Calculated properties

Within revPBE, tetragonal Fe3Co2Mn (space group P4/mmm) (remark: doubtful: it includes the strain energy of another functional's geometry) is found to have a heat of formation of -0.01 eV per atom. Within PW91, monoclinic SnGeSi2O8 (space group C2) is found to have a heat of formation of -1.97 eV per atom. Within PW91, rhombohedral InGaAsSb (space group R3m) is found to have a heat of formation of -0.23 eV per atom. Within PBE+U, rhombohedral Eu2Y2Rh9Ge5 (space group R-3m) is found to have a heat of formation of -0.79 eV per atom. Within PW91, monoclinic BaCaSb4 (space group Pm) (remark: doubtful: it includes the strain energy of another functional's geometry) is found to have a heat of formation of -0.71 eV per atom. Within r2SCAN, c-ZrO2 is found to have a heat of formation of -3.75 eV per atom. In experiments on ZrO2 (phase not stated), the formation enthalpy is -1100.6 kJ/mol, or -3.8023 eV/atom (298 K). Within PBE+U, orthorhombic TlNiVO4 (space group Pnma) is found to have a heat of formation of -1.55 eV per atom. Within PBEsol, hexagonal HfN (space group P63/mmc) is found to have a heat of formation of -1.85 eV per atom. In the lab, HfN (NaCl type, Fm-3m) shows a formation enthalpy of -369.4 kJ/mol, or -1.914 eV/atom. Within MACE-MPA-0 (machine-learned potential), ZrTiN2 (space group P-6m2) is found to have a heat of formation of -1.38 eV per atom. orthorhombic ZrGe2SiO8 (space group Immm) was studied in LDA, where its heat of formation equals -2.59 eV per atom. Within MACE-MPA-0 (machine-learned potential), orthorhombic IrSnO4 (space group Cmmm) is found to have a heat of formation of -1.29 eV per atom. Within PET-MAD-S 1.6 (machine-learned potential), monoclinic Ge2Bi2Se5 (space group Cm) is found to have a heat of formation of -0.27 eV per atom.